We ran DFT (r2SCAN) on CuNi₃Y₃ (space group Cmcm) and found that its unscreened plasma energy of free electrons is 2.97 eV, its least unscreened plasma energy over polarisations is 1.95 eV, its lowest plasmon is 13.11 eV, its plasmonic quality −ε1/ε2 at 633 nm is 0.07, its sunlight absorbed by an opaque piece is 39 % and its daylight through a 10 nm film is 24 %. When In₄IrEu (space group Cmcm) is calculated with DFT (r2SCAN), the unscreened plasma energy of free electrons is 3.31 eV, the least unscreened plasma energy over polarisations is 2.90 eV, the lowest plasmon is 12.05 eV, the plasmonic quality −ε1/ε2 at 633 nm is 0.25, the sunlight absorbed by an opaque piece is 36 % and the daylight through a 10 nm film is 24 %. We ran DFT (r2SCAN) on Ga₂PdY₈ (space group C2/m) and found that its unscreened plasma energy of free electrons is 1.77 eV, its least unscreened plasma energy over polarisations is 1.63 eV, its lowest plasmon is 12.57 eV, its plasmonic quality −ε1/ε2 at 633 nm is 0.15, its sunlight absorbed by an opaque piece is 44 % and its daylight through a 10 nm film is 30 %. When Pd₇As₂Te (space group I4/mmm) is calculated with DFT (r2SCAN), the unscreened plasma energy of free electrons is 4.06 eV, the least unscreened plasma energy over polarisations is 1.80 eV, the lowest plasmon is 12.51 eV, the plasmonic quality −ε1/ε2 at 633 nm is 0.31, the sunlight absorbed by an opaque piece is 39 % and the daylight through a 10 nm film is 35 %. We ran DFT (r2SCAN) on AgCo₂Ti₂ (space group P4/mbm) and found that its unscreened plasma energy of free electrons is 2.69 eV, its least unscreened plasma energy over polarisations is 2.55 eV, its lowest plasmon is 12.09 eV, its sunlight absorbed by an opaque piece is 42 %, its daylight through a 10 nm film is 18 % and its width of hyperbolic range is 0.00 eV. When PtIr5S8 (space group F-43m) is calculated with DFT (r2SCAN), the unscreened plasma energy of free electrons is 2.94 eV, the least unscreened plasma energy over polarisations is 2.87 eV, the lowest plasmon is 1.40 eV, the width of clear window above plasmon is 0.00 eV, the sunlight absorbed by an opaque piece is 54 % and the daylight through a 10 nm film is 35 %. When Ba2AuIn4Ga3 (space group P-4m2) is calculated with DFT (r2SCAN), the unscreened plasma energy of free electrons is 4.32 eV, the least unscreened plasma energy over polarisations is 2.96 eV, the lowest plasmon is 10.93 eV, the plasmonic quality −ε1/ε2 at 633 nm is 0.20, the sunlight absorbed by an opaque piece is 38 % and the daylight through a 10 nm film is 21 %. We ran DFT (r2SCAN) on Zn₃PdMg₄ (space group P4/mmm) and found that its unscreened plasma energy of free electrons is 7.26 eV, its least unscreened plasma energy over polarisations is 6.66 eV, its lowest plasmon is 12.34 eV, its plasmonic quality −ε1/ε2 at 633 nm is 1.9, its sunlight absorbed by an opaque piece is 16 % and its daylight through a 10 nm film is 23 %.